Simulation summary

1. B2 RuV, In_V center, 12.5% In: PBEsol average DOS within approximately ±0.4 eV of the Fermi level 1.347 states/eV per atom, spin polarization P close to the Fermi level 20.14 %, net spin magnetisation per cell 2.997 Bohr magnetons, highest spin moment of any atom 0.482 Bohr magnetons